orthorhombic AgMg₃ [Immm, No. 71]; r2SCAN (remark: doubtful: it includes the strain energy of another functional's geometry); mixing energy relative to Mg and Ag in the P63/mmc structure: -99.70 meV per atom